First-principles data

According to transition-state theory with Eckart tunneling on ωB97M-V//ωB97X-D3(BJ), the gas-phase ligand exchange SiCl4 + AlI3 → SiCl3I + AlClI2 (remark: not checked against measurements) has a log₁₀[k∞(100 °C)/(cm³ molec⁻¹ s⁻¹)] of -25.7, a log₁₀[k∞(200 °C)/(cm³ molec⁻¹ s⁻¹)] of -23.5, a log₁₀[k∞(300 °C)/(cm³ molec⁻¹ s⁻¹)] of -22.0 and a log₁₀[k∞(400 °C)/(cm³ molec⁻¹ s⁻¹)] of -20.9.

According to HSE06, Zn on Ta's site in B-Ta2O5 [C2/c] (with the pure elements as reservoirs) (remark: not converged with the cell's size; a hybrid suits this metal reservoir poorly; not checked against measurements) has an E_form at the VBM (q = +3) of 6.31 eV.

At the PBEsol level, scandium-doped wurtzite AlN (4.17% of cation sites) (fully relaxed, one Al46Sc2N48 SQS, uniform switching through the layered hexagonal (P6_3/mmc) structure) (remark: not checked against measurements) shows a polarization switching barrier of 172.6 meV per formula unit and a total energy change on polarization reversal with the dopant configuration frozen of 0.0 meV per formula unit.

According to LAK ΔSCF on r2SCAN geometries, an In atom (with a share of the trapped electrons; neighbours O at 2.08, 2.13 and 2.17 Å; nearest metal In at 2.84 Å; 1.72 Å from the defect) at an O vacancy (charge 0; the missing O was bonded to 2 In and 2 Zn; nearest metals In at 1.7 Å, In at 2.2 Å, Zn at 2.2 Å, Zn at 2.6 Å and In at 3.4 Å) in amorphous In-Ga-Zn oxide (In:Ga:Zn = 4:2:3) (remark: not checked against measurements; a learned potential made the glass) has an In 3d core-level shift (CLS) from the mean In binding energy in the pristine film of -0.32 eV.

At the harmonic transition-state theory on optB88-vdW//rev-vdW-DF2 level, the reaction Rh(CH2CHCH2)3* + H* → Rh(CH2CHCH2)2* + CH3CHCH2* on Si-terminated MnP-type RhSi(011) (axes b < a < c) (remark: the same calculation in rev-vdW-DF2 missed its lab check on barriers; the saddle is only one stage's, and another may be higher; the barrier may be too low, as DFT didn't follow the whole path; DFT didn't follow the whole path) shows a log10 of the forward rate constant in s⁻¹ at 200 °C, per site at unit coverages of 2.2, a log10 of the forward rate constant in s⁻¹ at 300 °C, per site at unit coverages of 4.2, a log10 of the forward rate constant in s⁻¹ at 400 °C, per site at unit coverages of 5.6 and a 300 °C reverse rate constant per site at unit coverages, log10(k/s⁻¹) of -13.3.

According to HSE06 ΔSCF on r2SCAN+rVV10 geometries, a surface O atom (bonded to Ga and In, and to In of the adsorbate; 0.8 Å below the adsorbate-free surface's top heavy atom) beside reacted (3-dimethylaminopropyl)dimethylindium (split into C6H15InN (on O) and CH3 (on In)) on bare amorphous InGaZnO4 (coverage 0.86 per nm²) (remark: its lab check passed, but had no case like this; one small patch, and a learned potential made the glass; other products may be lower) has an O 1s binding energy (referenced to the vacuum level of the adsorbate-free surface, calibrated to one measured line) of 536.06 eV and an O 1s binding energy shift relative to the substrate peak of 0.01 eV.

At the ωB97M-V//r2SCAN+rVV10 level, the reaction O-H* + HfCl4 → O-HfCl3* + HCl on methylated amorphous SiO2 with 2.8 Si-CH3/nm² and 1.4 OH/nm² (model of SiOCH) (slab cell with a surface area of 1.45 nm²) (remark: r2SCAN+rVV10 missed its lab check on barriers; one patch of a glass that a learned potential made; the slab may have a lower form) shows a transition-state energy relative to the adsorbed state of 0.88 eV and a saddle-point energy relative to the isolated reactants of -0.22 eV.

At the r2SCAN level, a defect pair of a hydrogen interstitial and an yttrium dopant on a hafnium site (H_i–Y_Hf) in hafnium silicate [I41/amd] (charge 0, C1 symmetry, local vibrational mode: the 2nd highest of 4, a bend or wag of H across its bond to O) shows a KE(defect H)/KE(mode) of 0.85, a squared amplitude of the normalised mass-weighted eigenvector on one O atom at a distance of 0.99 Å from the defect H of 0.05, a squared amplitude of the normalized mass-weighted eigenvector on a Si atom close to the defect of 0.03 and a polar angle θ of the displacement relative to c (defect H) of 60 deg.